DFT results

At the r²SCAN+rVV10 level, CoPtGe4 [R-3m, rhombohedral] shows a volume of 16.2 Å3/atom.

According to r2SCAN, InGa4N4Sb [Imm2, orthorhombic] has a volume of 14.7 Å3/atom.